First-principles data

| crystal | system | functional | remark | result |
|---|---|---|---|---|
| CuAu-I ordered As2GaIn | V_Ga-Te_As, an ordered alloy, in its lowest form at each charge | HSE06 | not checked against measurements | lowest principal elastic dipole moment at charge -2 and EF = Ev (positive sign: defect expands the lattice) -2.9 eV; intermediate principal double-force moment of the defect (elastic dipole, positive = expansive), charge -2, Fermi level at the top of the valence band -2.6 eV; elastic dipole tensor, max. principal value (q = -2, EF at VBM, > 0 for expansion) 0.5 eV |
| α-cristobalite SiO2(101) surface with 4.9 single silanol groups per nm² | band of the O-H stretch of OH bonded to Zr (the 2nd highest in wavenumber of 3 such; one mode per cell) at the reacting site before the step Zr-O-H* + HfCl4 → Zr-O-HfCl3* + HCl (earlier: ZrCl4 binds at O-H and loses Cl as HCl, then H2O replaces the grafted group's Cl with OH, releasing HCl (three times)), 1.6 nm² cell | rev-vdW-DF2 | such values missed their lab check in r2SCAN+rVV10 | harmonic frequency 3717 cm⁻¹ |